Computed values

| Formula | Symmetry | System | Method | Remark | Integrated spin magnetization in the atom's Voronoi volume [electrons] |
|---|---|---|---|---|---|
| monoclinic HfO2 | P21/c | Ba on Hf's site next to Zr on Hf's site, charge -1, spin 1/2, about C1 symmetry, nucleus: Hf with 7 O at 2.00 to 2.74 Å, 2.74 Å from the atom with the most spin | PBEsol on HSE06 geometries | this charge is never the stable one | -0.006 |